With DD-PBE0, we obtain for zinc cyanamide (space group P63/mmc) a calculated smallest direct gap of 3.508 eV.
Calculations on In2GaAlSb4 (space group P3m1) with DFT-PBEsol (remark: without LO-TO splitting) yield a highest phonon wavenumber at q = 0 (without LO–TO splitting) of 307 cm^-1.
Calculations on Y3Sc2SiTe5 (space group C2/m) (-1.6% biaxial strain in the (010) plane) with DFT-HSE06 yield a calculated bandgap of 0.00 eV.
With v2-sregTM, we obtain for ordered Cs0.75Rb0.25GaH (space group Pm) an average DOS within approximately ±0.4 eV of the Fermi level of 0.263 states/eV per atom.